| crystal | symmetry | case | theory | remark | result |
|---|---|---|---|---|---|
| wurtzite AlN | P63mc | Ge on Al's site next to interstitial H, charge 0, atom: Ge with 1 H at 1.71 Å and 4 N at 1.90 to 2.00 Å, part of the defect | r2SCAN | - | ground-state partial charge on germanium from Bader analysis 2.01 e |
| surface reaction CCN_ads → CN_ads + C$_{ads}$ over Rh(111) | - | - | harmonic transition-state theory on optB88-vdW//rev-vdW-DF2 | the same calculation in rev-vdW-DF2 missed its lab check on barriers | log10 k$_{fwd}$ (s⁻¹) at 200 °C -0.8; log10 k$_{fwd}$ (s⁻¹) at 300 °C 1.5; log10 k$_{fwd}$ (s⁻¹) at 400 °C 3.2; log10 of the site-normalized backward rate constant in s⁻¹ at unit coverages, 300 °C 1.9 |
| bare Mo(110) | - | reaction [CH3O3S]* + MoCl5 → Cl* + [CH3O3S]MoCl4* at a full inhibitor layer of methanesulfonic acid (bound by MeSO3H → CH3SO3* + ½ H2; 5.9 per nm²), less one molecule per cell,, 1.54 nm² cell | r2SCAN+rVV10 | not checked against measurements; the reference layer relaxed to a lower form; the top may be a constrained point on the way into the layer | apparent barrier (transition state vs. separated reactants) -1.09 eV |
| IGZO (InGaZnO$_4$) | P2/m, monoclinic | missing Zn atom neighboring a Sn substitutional on Ga (VZn–SnGa), Ga and Zn ordered in rows, charge 0, spin 1/2, about C1 symmetry, nucleus: In with 6 O at 2.13 to 2.21 Å, 2.2 Å from the atom with the most spin | r2SCAN on HSE06 geometries | this charge is never the stable one; the isotropic part lacks core polarization | isotropic hyperfine coupling constant a$_{iso}$ for ¹¹⁵In -131 MHz; axial hyperfine parameter b for indium-115 (with A∥ = a + 2b) -1.23 MHz |
| an isolated pair of neutral Cr and Rh atoms | - | lowest electronic state found, relative to the separate atoms | scalar-relativistic MP2 | not checked against measurements; far from CCSD(T), as second order isn't enough | V(r = 1.3 Å) 16.94 eV; V(r = 1.4 Å) 7.395 eV; V(r = 1.5 Å) 2.873 eV |
| wurtzite GaN co-doped with Zn (16.7% of cation sites) and Hf (16.7% of cation sites) | - | stress-free, one quasi-random Ga32Zn8Hf8N48 cell | r2SCAN+rVV10 | the same calculation in HSE06 missed its lab check | calculated bandgap energy (counting any defect levels) 1.68 eV |
| quartz (silica) | P3$_2$21, trigonal | Te substitutional on O (TeO), net spin 1 μB at charge +1 and 0 μB at charge 0 | r2SCAN | such values missed their lab check | PL band width W(0 K) for electron capture by the +1 state 0.58 eV; emission FWHM at 0 K for hole capture in charge state 0 0.57 eV |
| uncharged 180° domain wall in an NbOI2-type monolayer of NbOBr2 | - | started between two pairs of chains, two walls per 4 cells | PBEsol | not checked against measurements; the wall may be at a saddle, and functionals differ widely | domain wall formation energy (< 0 when stripe domains are lower in energy) 0.18 meV/Å; wall width (from the steepest gradient between rows) 4.0 Å; maximum polar displacement between domain walls normalized to the single-domain value 1 |
| isolated slab with 12 metal-atom layers built from bulk ferroelectric Pca21 HfO$_2$ in the (101) orientation | - | polar axis c, with 3 H2O taken up on each face and 1 × (H⁺ taken off on the positive face and H⁺ added on the negative face) per 36 Å² cell | r2SCAN+rVV10 | not checked against measurements | deviation of the cation interplanar spacing d_1,2 from its bulk value (planes indexed from the surface with positive polarization charge) -6.6 %; deviation of the cation interplanar spacing d_2,3 from its bulk value (planes indexed from the surface with positive polarization charge) 2.5 %; deviation of the cation interplanar spacing d_3,4 from its bulk value (planes indexed from the surface with positive polarization charge) 0.0 %; deviation of the cation interplanar spacing d_4,5 from its bulk value (planes indexed from the surface with positive polarization charge) -0.6 %; deviation of the cation interplanar spacing d_5,6 from its bulk value (planes indexed from the surface with positive polarization charge) 0.1 %; deviation of the cation interplanar spacing d_6,7 from its bulk value (planes indexed from the surface with positive polarization charge) -0.1 % |
| ClF⁻ formation by electron attachment to gas-phase ClF$_2$ with loss of a neutral fluorine atom | - | - | CCSD(T)//ωB97X-D3(BJ) | not checked against measurements | E$_{th}$ (thermochemical, 0 K) -1.64 eV |
| interstitial H in a stack of amorphous HfO2 between TiN(001) electrodes | - | 8.6 Å from the electrode's outer plane at interface 1, in the amorphous HfO2, 8.6×10¹³ per cm² | HSE06 | one site in one model | charge state q(E$_F$ = E$_F$,electrode) -1 e; electrons donated by the defect to the electrode (Bader) -0.45; minimum bond length at the H atom (H–Hf bond) 1.83 Å; Bader charge of the H atom -0.49 e |
| CF$_3$CH$_2$CHF⁻ formation by electron attachment to gas-phase CF$_3$CH$_2$CHF$_2$ with loss of a neutral fluorine atom | - | parent molecule: 1,1,1,3,3-pentafluoropropane | ωB97M-V//ωB97X-D3(BJ) | not checked against measurements | E$_{th}$ (thermochemical, 0 K) 4.31 eV |
| the gas-phase protolysis RhF6 + N2H4 → Rh(NH2NH)F5 + HF | - | - | ωB97X-D3(BJ) | a species has a lower, rearranged form; a species is a high-lying quartet, not what would really form | reaction entropy ΔS$_r$ (298 K, 1 bar) 20.2 J/(mol K); zero-point energy correction to the reaction enthalpy -12.1 kJ mol⁻¹ |
| low-k organosilicate glass (SiCOH) with a 1:1 CH3:Si ratio (Si$_{22}$C$_{22}$O$_{33}$H$_{66}$ supercell) | - | reaction Si-CH3 + H2 → Si-H + CH4 of one molecule with one Si-CH3 bond, at one 1.85 Å bond picked for a low transition state, with the attacked Si bonded to 2 O and 2 C, and the leaving C to 3 H and 1 Si at angles of 111°, 111° and 113° to the bond | transition-state theory on r2SCAN+rVV10 | not checked against measurements; the glass is a bond-switching model; other bonds change too; no tunnelling or back reaction | log10 prefactor (s⁻¹, incl. ZPE term, 900 °C) 9.3 |
| Si-rich hydrogenated amorphous silicon nitride (a-SiN:H, 13 at.% H, Si$_{52}$N$_{56}$H$_{16}$ supercell) | - | reaction Si-N + H2O → Si-OH + H-N of one molecule with one Si-N bond, at one 1.71 Å bond picked as typical, with the attacked Si bonded to 4 N, and the leaving N to 3 Si at angles of 105° and 117° to the bond | r2SCAN+rVV10 | this method missed its lab check on reaction energies; the glass is a bond-switching model; other bonds change too; the attacked bond doesn't fully break | ΔG of reaction at 25 °C, 1 bar per gas 0.83 eV; ΔG of reaction at 400 °C, 1 bar per gas 1.49 eV; ΔG of reaction at 900 °C, 1 bar per gas 2.34 eV |
| Cl$_2$ adsorbed on the clean MgO(100) surface | - | coverage 0.71 per nm², intact | r2SCAN+rVV10 | - | shortest Cl(adsorbate)-O(surface) bond length 2.23 Å; largest change in Cl–Cl bond distance upon adsorption 0.150 Å |
| isolated neutral Ru–Tl atom pair | - | lowest electronic state found, relative to the separate atoms | scalar-relativistic MP2 | not checked against measurements; lacks spin-orbit coupling, which matters here; less sure, as one determinant describes the pair poorly | V(r = 1.5 Å) 33.43 eV; V(r = 1.6 Å) 20.66 eV |
| electron-impact ion-pair formation from gas-phase WSCl$_4$ giving WCl$_4$⁺ and S⁻ | - | - | r2SCAN-D4//ωB97X-D3(BJ) | not checked against measurements | E$_{th}$ (thermochemical, 0 K) 10.10 eV |
| beta-Ga2O3 | C2/m | Cr on Ga's site, on the Ga site with 6 O neighbours at a mean 2.00 Å, net spin 1 μB at charge +2 and 2 μB at charge +1, in a metastable form at charge +2 | DD-r2SCAN | may be a broken-symmetry spin state; such values missed their lab check | Franck–Condon shift d$_{FC}$ in charge state +2, from the geometry of charge state +1 1.02 eV; S$_{HR}$ in charge state +2, from the geometry of charge state +1 24; effective phonon frequency ħΩ for charge state +2 in the +2/+1 configuration coordinate diagram 35 meV; Franck–Condon shift d$_{FC}$ in charge state +1, from the geometry of charge state +2 1.57 eV; S$_{HR}$ in charge state +1, from the geometry of charge state +2 39; effective phonon frequency ħΩ for charge state +1 in the +2/+1 configuration coordinate diagram 37 meV |
| Si(C$_2$H$_4$NO$_2$)$_2$(OH)$_4$²⁻ ion in water solution | - | octahedral, singlet, ligand bound by 2 amine N; ligand, in any protonation state: glycinate | ωB97M-V/SMD//B3LYP-D4 with 12 explicit outer waters | - | total outer-water charge (IAO) -0.72 e |
| α-Al2O3 | R-3c | Be on Al's site, charge +3, Be relaxed off the site, no free-carrier scattering, 1e20 defects/cm³ | r2SCAN + T-matrix and Boltzmann transport | this method missed its lab check on dopants that give free carriers; the defect's scattering is probably a little low | κ$_{lat}$ perpendicular to c at room temperature 28.7 W/(m K); κ$_L$ ∥ c at room temperature 29.9 W/(m K) |
| ordered PbZr$_{0.5}$Ti$_{0.5}$O$_3$ | R3m, rhombohedral | Na at an interstitial site ($\mathrm{Na_{i}}$) | HSE06 | a lower state may be missing; this method missed its lab check on levels | zero-phonon line for hole capture in charge state 0 3.09 eV; Franck–Condon shift for hole capture at charge 0 0.92 eV; avg. phonon energy (h⁺ capture at q = 0) 78 meV; classical hole capture barrier from the configuration coordinate diagram (initial charge 0) 1.28 eV; photoluminescence peak energy for radiative recombination of a valence-band hole with the defect in charge state 0 2.17 eV; emission FWHM at room temperature for hole capture in charge state 0 0.66 eV |
| amorphous Si$_3$N$_4$ with 4.3 NH$_2$ and 4.3 NH per 100 Å² of surface | - | reaction CHO2* + H* → H2 + CO2* at a full inhibitor layer of HCOOH (bound by HCOOH + NH2* → CHO2* + NH3; 4.3 per nm²), 1.16 nm² cell | transition-state theory on HSE06-D3(BJ)//r2SCAN+rVV10 | r2SCAN+rVV10 missed its lab check on layers' densities and losses; its edge-sharing tetrahedra may be unusually reactive; one patch of a glass that a learned potential made; the slab has a lower form | Arrhenius activation energy of the forward reaction at 250 °C 3.64 eV; log10(k$_f$/s⁻¹) at 250 °C -21.5; log10 of the reverse rate constant in s⁻¹ at 250 °C 6.0 |
| hydroxylated m-ZrO$_2$(-111) with 4.5 bridging OH/nm² | - | reaction [C4H8O]H* + HfCl4 → [C4H8O]HfCl3* + HCl at a full inhibitor layer of butanal (bound by butanal + H* → C4H9O*; 3.0 per nm²), less one molecule per cell,, 1.33 nm² cell, gas at 10 Pa | transition-state theory on r2SCAN+rVV10 | not checked against measurements; an unconfirmed saddle; with estimated vibrations | log10(r$_{net}$ / s⁻¹) per site at 150 °C, competing reactions neglected -15.5; log10(r$_{net}$ / s⁻¹) per site at 250 °C, competing reactions neglected -10.1; log10(r$_{net}$ / s⁻¹) per site at 350 °C, competing reactions neglected -6.3 |